Computed values

[DFT (r2SCAN)] monoclinic Zn₂HfTiN₄ (zinc hafnium titanium nitride) in Pc, no. 7: ρ = 7.14 g cm⁻³, formation energy ΔE_cp relative to the most competing phases = 9 meV atom⁻¹, atomisation energy per atom = 5.25 eV/atom